r2SCAN predicts that cubic Ba2TbSbO6 (Fm-3m, cubic) has an electron band mass of 0.41 m₀.